DFT results

Compound & Space group & Method & Remark & Heat of formation [eV/atom] \\
\hline
InNi$_{2}$Zn & P6$_{3}$/mmc & OFR2 & - & -0.18 \\
CaSe$_{3}$ & Pc & HSE & - & -1.00 \\
AlNSc$_{2}$Ti & P4/mmm & HSE & doubtful: it includes the strain energy of another functional's geometry & -1.07 \\
Mg3RhCu2 & P-3m1 & r²SCAN & - & -0.22 \\
C$_{3}$Ge$_{2}$Si$_{4}$Sn$_{3}$ & Cm & optB86b-vdW & doubtful: it includes the strain energy of another functional's geometry & 0.43 \\
AlAsGaIn$_{2}$N$_{3}$ & Cm & OFR2 & doubtful: it includes the strain energy of another functional's geometry & -0.32 \\
GeRu$_{2}$Zr & P4/mmm & MS2 & - & -0.63 \\
MoNb$_{2}$S$_{6}$ & Cm & HSE06+D3(BJ) & - & -1.22 \\
Li6PO5Br & F-43m & SevenNet-l3i5 (machine-learned potential) & - & -2.16 \\
RhV$_{4}$ & C2/m & GGA-PBEsol & - & -0.23 \\
PtSe$_{8}$SnZr$_{2}$ & P3m1 & LDA & doubtful: it includes the strain energy of another functional's geometry & -0.85 \\
CdMgSe$_{3}$Zn & Imm2 & GGA-PBEsol & - & -0.80 \\